## O vacancy with added 2 H near the interface of orthorhombic Hf0.5Zr0.5O2(100) on amorphous SiO2, offset 0.7 Å from interface no. 1 toward the interior of the orthorhombic Hf₀.₅Zr₀.₅O₂
HISS results
remark: one site in one model; the same calculation in HSE06 missed its lab check
(+2/0) charge transition level above the VBM of orthorhombic Hf₀.₅Zr₀.₅O₂: 4.98 eV